HfSrGeO5 (C2/c) (temperature: 300) was studied in Boltzmann equation in PET-MAD, on a structure that the potential relaxed and DFT didn't, where its mean lattice thermal conductivity at 300 K by the Boltzmann equation in a learned potential equals 2.79 W/(m K), its lattice thermal conductivity in its best direction at 300 K by the Boltzmann equation in a learned potential equals 3.41 W/(m K), its lattice thermal conductivity in its worst direction at 300 K by the Boltzmann equation in a learned potential equals 1.99 W/(m K), its ratio of the best direction's lattice thermal conductivity to the worst's at 300 K by the Boltzmann equation in a learned potential equals 1.72, its mean lattice thermal conductivity with one isotope of each element at 300 K by the Boltzmann equation in a learned potential equals 2.80 W/(m K) and its mean width of the phonons, as a share of their frequency, at 300 K by the Boltzmann equation in a learned potential equals 3.11 %.

Within Boltzmann equation in PET-MAD, on a structure that the potential relaxed and DFT didn't, ordered Sn3As3.5P0.5 (C2) (temperature: 300) is found to have a mean lattice thermal conductivity at 300 K by the Boltzmann equation in a learned potential of 8.01 W/(m K), a lattice thermal conductivity in its best direction at 300 K by the Boltzmann equation in a learned potential of 8.59 W/(m K), a lattice thermal conductivity in its worst direction at 300 K by the Boltzmann equation in a learned potential of 7.40 W/(m K), a mean lattice thermal conductivity with one isotope of each element at 300 K by the Boltzmann equation in a learned potential of 8.27 W/(m K), a share of the heat-carrying phonons' scattering that is by four-phonon collisions at 300 K by the Boltzmann equation in a learned potential of 13.0 % and a free path beyond which half of the heat is carried at 300 K by the Boltzmann equation in a learned potential of 106.9 nm.

Within Boltzmann equation in PET-MAD, on a structure that the potential relaxed and DFT didn't, ordered Mg0.5Zn0.5S (P-4m2) (temperature: 300) is found to have a mean lattice thermal conductivity at 300 K by the Boltzmann equation in a learned potential of 20.70 W/(m K), a lattice thermal conductivity in its best direction at 300 K by the Boltzmann equation in a learned potential of 22.50 W/(m K), a lattice thermal conductivity in its worst direction at 300 K by the Boltzmann equation in a learned potential of 17.09 W/(m K), a ratio of the best direction's lattice thermal conductivity to the worst's at 300 K by the Boltzmann equation in a learned potential of 1.32, a mean lattice thermal conductivity with one isotope of each element at 300 K by the Boltzmann equation in a learned potential of 21.95 W/(m K) and a mean width of the phonons, as a share of their frequency, at 300 K by the Boltzmann equation in a learned potential of 0.83 %.

InGeP (P3m1) (temperature: 300) was studied in Boltzmann equation in PET-MAD, on a structure that the potential relaxed and DFT didn't, where its mean lattice thermal conductivity at 300 K by the Boltzmann equation in a learned potential equals 30.71 W/(m K), its lattice thermal conductivity in its best direction at 300 K by the Boltzmann equation in a learned potential equals 31.37 W/(m K), its lattice thermal conductivity in its worst direction at 300 K by the Boltzmann equation in a learned potential equals 29.37 W/(m K), its ratio of the best direction's lattice thermal conductivity to the worst's at 300 K by the Boltzmann equation in a learned potential equals 1.07, its mean lattice thermal conductivity with one isotope of each element at 300 K by the Boltzmann equation in a learned potential equals 31.83 W/(m K) and its mean width of the phonons, as a share of their frequency, at 300 K by the Boltzmann equation in a learned potential equals 0.40 %.

Within Boltzmann equation in PET-MAD, on a structure that the potential relaxed and DFT didn't, Tl2Ca2O5 (C2/m) (temperature: 300) is found to have a mean lattice thermal conductivity at 300 K by the Boltzmann equation in a learned potential of 2.51 W/(m K), a lattice thermal conductivity in its best direction at 300 K by the Boltzmann equation in a learned potential of 3.95 W/(m K), a lattice thermal conductivity in its worst direction at 300 K by the Boltzmann equation in a learned potential of 1.51 W/(m K), a ratio of the best direction's lattice thermal conductivity to the worst's at 300 K by the Boltzmann equation in a learned potential of 2.62, a mean lattice thermal conductivity with one isotope of each element at 300 K by the Boltzmann equation in a learned potential of 2.51 W/(m K) and a mean width of the phonons, as a share of their frequency, at 300 K by the Boltzmann equation in a learned potential of 3.96 %.

Within Boltzmann equation in PET-MAD, on a structure that the potential relaxed and DFT didn't, Al4NaKGe2As2 (P-3m1) (temperature: 300) is found to have a mean lattice thermal conductivity at 300 K by the Boltzmann equation in a learned potential of 5.29 W/(m K), a lattice thermal conductivity in its best direction at 300 K by the Boltzmann equation in a learned potential of 7.09 W/(m K), a lattice thermal conductivity in its worst direction at 300 K by the Boltzmann equation in a learned potential of 1.68 W/(m K), a ratio of the best direction's lattice thermal conductivity to the worst's at 300 K by the Boltzmann equation in a learned potential of 4.21, a mean lattice thermal conductivity with one isotope of each element at 300 K by the Boltzmann equation in a learned potential of 5.37 W/(m K) and a mean width of the phonons, as a share of their frequency, at 300 K by the Boltzmann equation in a learned potential of 1.58 %.

Within Boltzmann equation in PET-MAD, on a structure that the potential relaxed and DFT didn't, zirconium germanate (I4_1/a) (temperature: 300) is found to have a mean lattice thermal conductivity at 300 K by the Boltzmann equation in a learned potential of 12.89 W/(m K), a lattice thermal conductivity in its best direction at 300 K by the Boltzmann equation in a learned potential of 14.97 W/(m K), a lattice thermal conductivity in its worst direction at 300 K by the Boltzmann equation in a learned potential of 8.71 W/(m K), a ratio of the best direction's lattice thermal conductivity to the worst's at 300 K by the Boltzmann equation in a learned potential of 1.72, a mean lattice thermal conductivity with one isotope of each element at 300 K by the Boltzmann equation in a learned potential of 13.19 W/(m K) and a mean width of the phonons, as a share of their frequency, at 300 K by the Boltzmann equation in a learned potential of 1.10 %.

CsTlCd2As2Se6 (Pmn21) (temperature: 300) was studied in Boltzmann equation in PET-MAD, on a structure that the potential relaxed and DFT didn't, where its mean lattice thermal conductivity at 300 K by the Boltzmann equation in a learned potential equals 0.42 W/(m K), its lattice thermal conductivity in its best direction at 300 K by the Boltzmann equation in a learned potential equals 0.48 W/(m K), its lattice thermal conductivity in its worst direction at 300 K by the Boltzmann equation in a learned potential equals 0.36 W/(m K), its ratio of the best direction's lattice thermal conductivity to the worst's at 300 K by the Boltzmann equation in a learned potential equals 1.33, its mean lattice thermal conductivity with one isotope of each element at 300 K by the Boltzmann equation in a learned potential equals 0.42 W/(m K) and its mean width of the phonons, as a share of their frequency, at 300 K by the Boltzmann equation in a learned potential equals 4.19 %.

ThRh2CuO6 (Cmmm) (temperature: 300) was studied in Boltzmann equation in PET-OMat, on a structure that the potential relaxed and DFT didn't, where its mean lattice thermal conductivity at 300 K by the Boltzmann equation in a learned potential equals 12.53 W/(m K), its lattice thermal conductivity in its best direction at 300 K by the Boltzmann equation in a learned potential equals 14.70 W/(m K), its lattice thermal conductivity in its worst direction at 300 K by the Boltzmann equation in a learned potential equals 10.91 W/(m K), its ratio of the best direction's lattice thermal conductivity to the worst's at 300 K by the Boltzmann equation in a learned potential equals 1.35, its mean lattice thermal conductivity with one isotope of each element at 300 K by the Boltzmann equation in a learned potential equals 12.56 W/(m K) and its mean width of the phonons, as a share of their frequency, at 300 K by the Boltzmann equation in a learned potential equals 1.79 %.

Within Boltzmann equation in PET-MAD, on a structure that the potential relaxed and DFT didn't, PtBe2S3 (P-4m2) (temperature: 300) is found to have a mean lattice thermal conductivity at 300 K by the Boltzmann equation in a learned potential of 38.23 W/(m K), a lattice thermal conductivity in its best direction at 300 K by the Boltzmann equation in a learned potential of 52.50 W/(m K), a lattice thermal conductivity in its worst direction at 300 K by the Boltzmann equation in a learned potential of 9.68 W/(m K), a ratio of the best direction's lattice thermal conductivity to the worst's at 300 K by the Boltzmann equation in a learned potential of 5.43, a mean lattice thermal conductivity with one isotope of each element at 300 K by the Boltzmann equation in a learned potential of 39.81 W/(m K) and a mean width of the phonons, as a share of their frequency, at 300 K by the Boltzmann equation in a learned potential of 0.34 %.

Al2GaCu3O6 (R-3c) (temperature: 300) was studied in Boltzmann equation in PET-MAD, on a structure that the potential relaxed and DFT didn't, where its mean lattice thermal conductivity at 300 K by the Boltzmann equation in a learned potential equals 22.92 W/(m K), its lattice thermal conductivity in its best direction at 300 K by the Boltzmann equation in a learned potential equals 26.62 W/(m K), its lattice thermal conductivity in its worst direction at 300 K by the Boltzmann equation in a learned potential equals 21.08 W/(m K), its ratio of the best direction's lattice thermal conductivity to the worst's at 300 K by the Boltzmann equation in a learned potential equals 1.26, its mean lattice thermal conductivity with one isotope of each element at 300 K by the Boltzmann equation in a learned potential equals 23.36 W/(m K) and its mean width of the phonons, as a share of their frequency, at 300 K by the Boltzmann equation in a learned potential equals 1.21 %.

Within Boltzmann equation in PET-MAD, on a structure that the potential relaxed and DFT didn't, ZnMg2O3 (Immm) (temperature: 300) is found to have a mean lattice thermal conductivity at 300 K by the Boltzmann equation in a learned potential of 14.65 W/(m K), a lattice thermal conductivity in its best direction at 300 K by the Boltzmann equation in a learned potential of 15.80 W/(m K), a lattice thermal conductivity in its worst direction at 300 K by the Boltzmann equation in a learned potential of 13.81 W/(m K), a ratio of the best direction's lattice thermal conductivity to the worst's at 300 K by the Boltzmann equation in a learned potential of 1.14, a mean lattice thermal conductivity with one isotope of each element at 300 K by the Boltzmann equation in a learned potential of 14.99 W/(m K) and a mean width of the phonons, as a share of their frequency, at 300 K by the Boltzmann equation in a learned potential of 2.11 %.